Simulation summary

Ge5 S1 Se5 in Cm by hybrid DFT (HSE06) (remark: doubtful: it includes the strain energy of another functional's geometry) => energy of mixing from Ge5Se6 and Ge5S6 in the C2/m structure -1.890 meV/atom